Computed values

Crystal  Symmetry  Case  Theory  Calculated largest eigenvalue gap in the neighborhood of the Fermi level [eV]  Calculated energy of the lowest unoccupied state relative to the highest occupied state [eV]
BaAu2O2  Fddd, orthorhombic  strontium incorporated on the barium sublattice, 1 in 6  HSE06 hybrid DFT  2.478  2.478